PBEsol gives Cs2Ca2H2Cl3F (space group Cmme) a ΔH_f of -1.88 eV/atom.

SevenNet-0 (machine-learned potential) gives trigonal CaSn2Se3 (space group P-3m1) a ΔH_f of -0.94 eV/atom.

r2SCAN+rVV10 predicts that CdHg2Te3 (space group P-3m1) has a ΔH_f of -0.17 eV/atom.

HSE06 predicts that orthorhombic LaLu5IrSe2 (space group Amm2) (remark: doubtful: it includes the strain energy of another functional's geometry) has a ΔH_f of -0.93 eV/atom.

r2SCAN gives monoclinic HfSTe (space group P2_1/m) (remark: doubtful: it includes the strain energy of another functional's geometry) a ΔH_f of -1.40 eV/atom.

RPA@r2SCAN predicts that orthorhombic ZnGeO3 (space group Cmcm) has a ΔH_f of -1.68 eV/atom.

SCAN gives tetragonal NbIrCoAl (space group P4_2/mmc) (remark: doubtful: it includes the strain energy of another functional's geometry) a ΔH_f of -0.68 eV/atom.

OFR2 predicts that hexagonal PdZn2Al (space group P6_3/mmc) has a ΔH_f of -0.39 eV/atom.

r2SCAN predicts that monoclinic Sn7Ge5Si2 (space group Cm) has a ΔH_f of 0.07 eV/atom.

LDA predicts that LiClF (space group I4/mmm) (remark: doubtful: it includes the strain energy of another functional's geometry) has a ΔH_f of -2.00 eV/atom.

LDA gives orthorhombic ordered TaPtGe0.5Si0.5 (space group Pmc2_1) (remark: doubtful: it includes the strain energy of another functional's geometry) a ΔH_f of -0.61 eV/atom.

PET-MAD-S 1.6 (machine-learned potential) gives Hg5ZnSe3Te3 (space group P3m1) a ΔH_f of -0.29 eV/atom.

RPA@PBEsol predicts that hexagonal NiCo6Pt (space group P-6m2) (remark: doubtful: it includes the strain energy of another functional's geometry) has a ΔH_f of -0.07 eV/atom.

PET-MAD-S 1.6 (machine-learned potential) predicts that La4PtSeS2 (space group Imma) (Imma order with 62% unlike pairs) has a ΔH_f of -2.11 eV/atom.

LDA gives trigonal SrTlO6I (space group P312) a ΔH_f of -1.34 eV/atom.

r2SCAN gives tetragonal Cu2ZnGeTe4 (space group I-42m) a ΔH_f of -0.24 eV/atom.